{"compound": "amorphous Si₂N₂O with 1.7 × 10¹⁴ NH₂/cm², 3.4 × 10¹⁴ OH/cm² and 3.4 × 10¹⁴ NH/cm²", "system": "etch step (*N)(*O)2Si(NH2) + HF(g) + H2O(g) → (*N)(*O)SiF(NH2) + *OH + H2O(g) (HF breaking the Si-O back bond, with H2O as the proton's relay), at the Si that starts bonded to O at 1.63, O at 1.64, N at 1.71 and N at 1.72 Å, whose 1.63 Å bond breaks, 1.18 nm² cell", "method": "transition-state theory on rev-vdW-DF2//r2SCAN+rVV10", "remark": "r2SCAN+rVV10 missed its lab check on barriers; a higher saddle may lie on the way; a lower path may exist; its edge-sharing tetrahedra may be unusually reactive; one patch of a glass that a learned potential made; one site of one small amorphous model; the products lie above the transition state; the surface is metastable, as it has a lower form", "log10 of the rate constant of crossing the barrier in s⁻¹ (from the adsorbed state, 25 °C)": -4.5, "log10 of the rate constant of crossing the barrier in s⁻¹ (from the adsorbed state, 250 °C)": 2.6, "log10 of the rate constant of crossing the barrier in s⁻¹ (from the adsorbed state, 600 °C)": 6.3}
{"compound": "anatase TiO₂(001) with a terminal hydroxyl coverage of 4.7 OH/nm²", "system": "reaction OH* + H2S → SH* + H2O (surface group's replacement), 1.28 nm² cell", "method": "transition-state theory on r2SCAN+rVV10", "remark": "not checked against measurements; the products lie above the transition state", "log10 of the rate constant of crossing the barrier in s⁻¹ (from the adsorbed state, 300 °C)": 6.3, "log10 of the rate constant of crossing the barrier in s⁻¹ (from the adsorbed state, 400 °C)": 7.2}
{"compound": "hydroxylated α-phase Al₂O₃(0001) at 15.3 bridging OH per nm²", "system": "reaction O-H* + O-Zr(OH)3* → (O)2Zr(OH)2* + H2O (condensation; following O-H* + ZrCl4 → O-ZrCl3* + HCl and then O-ZrCl3* + H2O → O-ZrCl2(OH)* + HCl and then O-ZrCl2(OH)* + H2O → O-ZrCl(OH)2* + HCl and then O-ZrCl(OH)2* + H2O → O-Zr(OH)3* + HCl; the grafted Zr is bonded to one O and two OH of the surface), 1.37 nm² cell", "method": "transition-state theory on rev-vdW-DF2//r2SCAN+rVV10", "remark": "not checked against measurements; the products lie above the transition state", "log10 of the rate constant of crossing the barrier in s⁻¹ (100 °C)": 6.0, "log10 of the rate constant of crossing the barrier in s⁻¹ (200 °C)": 7.5, "log10 of the rate constant of crossing the barrier in s⁻¹ (300 °C)": 8.6, "log10 of the rate constant of crossing the barrier in s⁻¹ (400 °C)": 9.3}
{"compound": "α-cristobalite SiO2(101) with 4.9 single silanols per nm²", "system": "reaction O-La(C5H5)2* + H2O → O-La(C5H5)(OH)* + CpH (co-reactant's ligand exchange; following O-H* + LaCp3 → O-La(C5H5)2* + CpH; the grafted La is bonded to two O and two OH of the surface), 1.63 nm² cell", "method": "transition-state theory on rev-vdW-DF2//r2SCAN+rVV10", "remark": "r2SCAN+rVV10 missed its lab check on barriers; a lower path may exist", "log10 of the rate constant of crossing the barrier in s⁻¹ (from the adsorbed state, 300 °C)": 6.7, "log10 of the rate constant of crossing the barrier in s⁻¹ (from the adsorbed state, 400 °C)": 7.8}
{"compound": "β-Si₃N₄(0001) passivated by 6.0 NH₂ and 6.0 NH per nm²", "system": "etch step (*N)2(*NH)SiF + HF(g) + iPrOH(g) → (*N)2SiF2···*NH2 + CH3(CH(CH3)(OH))(g) (HF adding across the Si-N back bond (to *NH), with iPrOH as the proton's relay), 1.50 nm² cell", "method": "transition-state theory on RPBE//r2SCAN+rVV10", "remark": "r2SCAN+rVV10 missed its lab check on barriers", "log10 of the rate constant of crossing the barrier in s⁻¹ (from the adsorbed state, 25 °C)": -10.6, "log10 of the rate constant of crossing the barrier in s⁻¹ (from the adsorbed state, 250 °C)": -0.7, "log10 of the rate constant of crossing the barrier in s⁻¹ (from the adsorbed state, 600 °C)": 4.6}
{"compound": "Pd(111) with a terrace Cl coverage of 1.0 nm⁻²", "system": "etch step *PdCl + *Cl → PdCl2(g) (the Pd is an adatom, and takes Cl from the terrace), 1.05 nm² cell", "method": "transition-state theory on RPBE//r2SCAN+rVV10", "remark": "not checked against measurements; a higher saddle may lie on the way; its electronic state is in doubt; the products lie above the transition state", "log10 of the rate constant of crossing the barrier in s⁻¹ (25 °C)": 11.8}
{"compound": "otherwise clean InSb(110) surface", "system": "reaction C2H5* + H* → C2H6(g) (recombinative desorption) at two bonded surface atoms (In-C2H5 and Sb-H), 1.80 nm² cell", "method": "transition-state theory on r2SCAN+rVV10", "remark": "this method missed its lab check on barriers", "log10 of the rate constant of crossing the barrier in s⁻¹ (300 °C)": 2.5, "log10 of the rate constant of crossing the barrier in s⁻¹ (400 °C)": 4.1, "log10 of the rate constant of crossing the barrier in s⁻¹ (500 °C)": 5.2}
{"compound": "hydroxylated monoclinic ZrO2(-111), with 4.5 bridging OH per nm²", "system": "reaction O-H* + AlMe2Cl → O-AlMeCl* + CH4 (first ligand exchange), 1.33 nm² cell", "method": "transition-state theory on ωB97M-V//r2SCAN+rVV10", "remark": "r2SCAN+rVV10 missed its lab check on barriers; a lower path may exist", "log10 of the rate constant of crossing the barrier in s⁻¹ (from the adsorbed state, 100 °C)": 1.6, "log10 of the rate constant of crossing the barrier in s⁻¹ (from the adsorbed state, 200 °C)": 3.8, "log10 of the rate constant of crossing the barrier in s⁻¹ (from the adsorbed state, 300 °C)": 5.3, "log10 of the rate constant of crossing the barrier in s⁻¹ (from the adsorbed state, 400 °C)": 6.4}
{"compound": "Si(100)-(2×1), with one H on each dimer atom", "system": "reaction Si-H* + Cu(hfac)(vtms) → Si-Cu(vtms)* + Hhfac (ligand exchange on a hydrogen-ended surface; vtms = vinyltrimethylsilane), 1.18 nm² cell", "method": "transition-state theory on HSE06-D3(BJ)//r2SCAN+rVV10 with a ωB97M-V cluster correction", "remark": "not checked against measurements; crowded by its periodic images; the products lie above the transition state", "log10 of the rate constant of crossing the barrier in s⁻¹ (from the adsorbed state, 100 °C)": -1.9, "log10 of the rate constant of crossing the barrier in s⁻¹ (from the adsorbed state, 200 °C)": 1.3, "log10 of the rate constant of crossing the barrier in s⁻¹ (from the adsorbed state, 300 °C)": 3.4, "log10 of the rate constant of crossing the barrier in s⁻¹ (from the adsorbed state, 400 °C)": 4.9}
{"compound": "monoclinic HfO₂(1̄11) bearing 2.3 terminal OH and 2.3 bridging OH per nm² (hydroxylated)", "system": "reaction O-H* + O-SiCl3* → (O)2SiCl2* + HCl (later ligand exchange; following O-H* + SiCl4 → O-SiCl3* + HCl; the grafted Si is bonded to two O of the surface), 1.31 nm² cell", "method": "transition-state theory on r2SCAN+rVV10", "remark": "this method missed its lab check on barriers; other bonds change too; the forward barrier counts from a state in which a bond has already changed; the products lie above the transition state; the saddle may be that of another motion", "log10 of the rate constant of crossing the barrier in s⁻¹ (from an intermediate, 100 °C)": -2.8, "log10 of the rate constant of crossing the barrier in s⁻¹ (from an intermediate, 200 °C)": 0.7, "log10 of the rate constant of crossing the barrier in s⁻¹ (from an intermediate, 300 °C)": 3.0, "log10 of the rate constant of crossing the barrier in s⁻¹ (from an intermediate, 400 °C)": 4.6}
{"compound": "GaN(0001), with NH2 on three in four of the top Ga atoms and NH3 on the rest", "system": "etch step *Ga + *NH2 + HF(g) + H2O(g) → *Ga-F + H2O(g) + NH3(g) (HF turning NH2 into NH3, with H2O as the proton's relay), 1.05 nm² cell", "method": "transition-state theory on r2SCAN+rVV10", "remark": "not checked against measurements; the polar slab has an unscreened field", "log10 of the rate constant of crossing the barrier in s⁻¹ (from an intermediate, 25 °C)": -10.5, "log10 of the rate constant of crossing the barrier in s⁻¹ (from an intermediate, 250 °C)": -0.2, "log10 of the rate constant of crossing the barrier in s⁻¹ (from an intermediate, 600 °C)": 5.3}
{"compound": "hydroxylated bixbyite In2O3(111), with 3.4 bridging OH per nm²", "system": "reaction O-H* + GaMe3 → O-GaMe2* + CH4 (first ligand exchange), 1.78 nm² cell", "method": "transition-state theory on rev-vdW-DF2//r2SCAN+rVV10", "remark": "r2SCAN+rVV10 missed its lab check on barriers; a higher saddle may lie on the way", "log10 of the rate constant of crossing the barrier in s⁻¹ (from the adsorbed state, 100 °C)": 4.3, "log10 of the rate constant of crossing the barrier in s⁻¹ (from the adsorbed state, 200 °C)": 6.1, "log10 of the rate constant of crossing the barrier in s⁻¹ (from the adsorbed state, 300 °C)": 7.3, "log10 of the rate constant of crossing the barrier in s⁻¹ (from the adsorbed state, 400 °C)": 8.1}
{"compound": "bare InAs(110)", "system": "etch step *InBr2 + Br2(g) → *InBr2-Br + Br (on 1 As), where Br is shared with In (Br2 splitting its Br-Br bond; once the site has reacted with 2 Br2), 1.57 nm² cell", "method": "transition-state theory on RPBE//r2SCAN+rVV10", "remark": "not checked against measurements; a higher saddle may lie on the way; a lower path may exist; the saddle covers only a later part of the step; the saddle may be that of another motion", "log10 of the rate constant of crossing the barrier in s⁻¹ (from the start of the path, 25 °C)": 3.2, "log10 of the rate constant of crossing the barrier in s⁻¹ (from the start of the path, 250 °C)": 7.1, "log10 of the rate constant of crossing the barrier in s⁻¹ (from the start of the path, 600 °C)": 9.2}
{"compound": "bare Ta(110) facet", "system": "reaction NMe2* → MeN=CH2* + H* (ligand's decomposition on a metal; following HNMe2 → NMe2* + H), 1.23 nm² cell", "method": "transition-state theory on rev-vdW-DF2//r2SCAN+rVV10", "remark": "its electronic state is in doubt; the saddle may be that of another motion; the starting surface has a lower form", "log10 of the rate constant of crossing the barrier in s⁻¹ (from the start of the path, 100 °C)": 11.6, "log10 of the rate constant of crossing the barrier in s⁻¹ (from the start of the path, 200 °C)": 11.8, "log10 of the rate constant of crossing the barrier in s⁻¹ (from the start of the path, 300 °C)": 11.9, "log10 of the rate constant of crossing the barrier in s⁻¹ (from the start of the path, 400 °C)": 12.0}
{"compound": "bare Cu(100) facet", "system": "reaction WCl5 → WCl4* + Cl* (dissociative adsorption), 1.01 nm² cell", "method": "transition-state theory on rev-vdW-DF2//r2SCAN+rVV10", "remark": "r2SCAN+rVV10 missed its lab check on barriers", "log10 of the rate constant of crossing the barrier in s⁻¹ (from the adsorbed state, 100 °C)": 9.9, "log10 of the rate constant of crossing the barrier in s⁻¹ (from the adsorbed state, 200 °C)": 10.6, "log10 of the rate constant of crossing the barrier in s⁻¹ (from the adsorbed state, 300 °C)": 11.0, "log10 of the rate constant of crossing the barrier in s⁻¹ (from the adsorbed state, 400 °C)": 11.3}
{"compound": "otherwise clean Si(001)-2×1, with its top layer of Ge", "system": "reaction Si2H5* → SiH2* + SiH3* (decomposition of an adsorbed fragment; the group's SiH3 moves to a surface Ge atom that is three or more bonds from its site, and its Si atom bonds to a surface Ge atom that is two bonds from its site) at the two atoms of one dimer (Ge-Si2H5 and Ge-H), 2.36 nm² cell", "method": "transition-state theory on HSE06-D3(BJ)//r2SCAN+rVV10", "remark": "r2SCAN+rVV10 missed its lab check on barriers; a lower path may exist; a state with two lone dangling bonds may have a lower, spin-polarized form; the reference surface relaxed to a lower form", "log10 of the rate constant of crossing the barrier in s⁻¹ (400 °C)": -5.4, "log10 of the rate constant of crossing the barrier in s⁻¹ (600 °C)": -1.3, "log10 of the rate constant of crossing the barrier in s⁻¹ (800 °C)": 1.3}